First-principles data

LAK on r²SCAN geometries run on non-crystalline InGaZnO4 formed by cooling at 270 kelvin per picosecond, Zn atom (bonded to 5 O at 1.92 to 2.10 Å), non-defective cell, melt-quench realization 5 (remark: such values missed their lab check; a learned potential made the glass) finished: C_Q (e²qQ/h) of ⁶⁷Zn = 23.6 MHz